formula; space group; case; theory; remark; result
Ag3 cluster adsorbed on graphene; -; most favorable adsorption geometry found, cluster unreacted with the surface; r²SCAN+rVV10; this method missed its lab check; "−E_form per atom of the adsorbed cluster, relative to isolated adatoms (positive = stable) 1.01 eV; detachment energy of one atom to an isolated adatom 1.26 eV; energy per atom relative to the bulk metal 1.88 eV; average binding energy per atom of the supported cluster, free-atom reference (positive = bound) 1.29 eV"
h-BN-like Al0.67Sc0.33N with 12.5% Lu substitution on the cation sublattice, layers constrained to be planar; -; no applied stress, one SQS realization with cell contents Al26Sc16Lu6N48; r²SCAN+rVV10; -; "cell volume divided by the number of cation sites 23.25 Å³; c/a 1.255"
the gas-phase reaction Hf(NMe2)2 → Hf(NMe2) + NMe2; -; -; CCSD(T)//PBE0-D3(BJ); not checked against measurements; bond dissociation enthalpy at 298 K 403.0 kJ mol⁻¹
monoclinic P21/c ZrO2 with 3.12% cation-site Zn doping and 1.56% of O sites vacant for charge compensation; -; epitaxially strained to the (001) plane of the polar phase at 0% biaxial strain, in its own lowest-energy orientation, single Zr31ZnO63 SQS; r²SCAN+rVV10; -; "mean net Bader charge of Zn 1.37 e; mean net Bader charge of Zr 2.68 e; mean net Bader charge of O -1.34 e"
wurtzite GaN with Sc on 25% of the cation sites; -; (0001) film at -3% biaxial strain, one quasi-random Ga36Sc12N48 cell, single domain; DFT-PBEsol; the same calculation in r2SCAN+rVV10 missed its lab check; substrate-clamped piezoelectric constant d33,f in the out-of-plane direction 2.06 pm/V
B2 TiOs; Pm-3m; r2SCAN structure; LAK + Boltzmann transport with a constant mean free path; the same calculation in r2SCAN missed its lab check; normal Hall coefficient at 295 K (low field, negative for n-type conduction) 4.70 ×10⁻¹⁰ m³/C
m-hafnium oxide; -; point defect As_Hf, spin-polarized, total moment 1 μB at charge state -2 and 0 μB at charge state -3; hybrid DFT (HSE06); "one charge is never the lowest (negative U); the same atoms are lower as another defect; such values missed their lab check"; "structural relaxation energy of the q = -2 state from the atomic positions of the q = -3 state 1.25 eV; SHR in charge state -2, from the geometry of charge state -3 43; effective phonon frequency ħΩ for charge state -2 in the -2/-3 configuration coordinate diagram 25 meV; structural relaxation energy of the q = -3 state from the atomic positions of the q = -2 state 1.23 eV; SHR in charge state -3, from the geometry of charge state -2 37; effective phonon frequency ħΩ for charge state -3 in the -2/-3 configuration coordinate diagram 28 meV"
amorphous In-Ga-Zn oxide (In:Ga:Zn = 3:2:1); -; "In atom (bonded to 5 O; 3.72 Å from the defect) at an O vacancy holding two H (charge 0; as two H on metals; the missing O was bonded to 2 In, 1 Ga and 1 Zn; nearest metals Zn at 1.9 Å, Ga at 2.1 Å, In at 2.5 Å, In at 3.1 Å and In at 3.6 Å)"; LAK on r²SCAN geometries; "such values missed their lab check, which had only other elements; a learned potential made the glass; the sign means little, as η is near 1"; ¹¹⁵In NMR quadrupolar coupling parameter C_Q 240 MHz
SiCl3CH2CHCH2 adsorbed on Si-terminated IrSi(011) (axes b < a < c); -; -; RPBE//rev-vdW-DF2; the same calculation in rev-vdW-DF2 missed its lab check; "adsorption energy E_ads (negative = bound) -0.09 eV; formation energy (gas-phase reference states: CH4, SiH4, HCl, H2) 1.04 eV"
the aqueous cleavage of the Si-H bond of SiH2(SiH3)-H (a cluster model of silicon) by OH⁻; -; 3 further explicit waters, etchant at 1 mol/L, associative path; DLPNO-CCSD(T)/CBS//B3LYP-D4 plus ωB97M-V/SMD solvation; this method missed its lab check; "Gibbs free energy barrier at 25 °C (largest rise from the reactants or any preceding minimum) 73.8 kJ mol⁻¹; log10 of the Eyring rate constant per bond (s⁻¹) at 25 °C and 1 M etchant -0.1"
V- and N-doped o-Hf0.5Zr0.5O2 (Pca2₁), V on 12.5% of cation sites and N on 6.25% of anion sites; -; zero external stress, single Hf14Zr14V4O60N4 SQS cell, concerted ferroelectric switching by O migration across the cation layers via Pbcm; r²SCAN+rVV10; -; "average anion displacement relative to the cations 0.787 Å; path-averaged Z* per anion -2.12 e"
gas-phase dissociative electron attachment e⁻ + SiMe(NCO) → SiMe⁻ + NCO; -; -; PBE0-D3(BJ)//ωB97X-D3(BJ); not checked against measurements; thermochemical threshold Eth(0 K) 3.85 eV